Al$_{4}$Au$_{3}$Sr$_{2}$Sb [P-4m2, tetragonal]
functional: r2SCAN meta-GGA
electric field gradient V$_{zz}$ at Sr: 2.85 ×10²¹ V/m²
η of the EFG at Sr: 0.88
Sr quadrupolar coupling magnitude: 21.0 MHz
highest-frequency Sr NQR line: 3.27 MHz
electric field gradient V$_{zz}$ at Sb: -21.8 ×10²¹ V/m²
η of the EFG at Sb: 0.00

MgRh3In3 [R-3m]
functional: r2SCAN meta-GGA
electric field gradient V$_{zz}$ at Mg: 2.13 ×10²¹ V/m²
η of the EFG at Mg: 0.00
Mg quadrupolar coupling magnitude: 10.3 MHz
highest-frequency Mg NQR line: 3.08 MHz
electric field gradient V$_{zz}$ at Rh: 1.38 ×10²¹ V/m²
η of the EFG at Rh: 0.42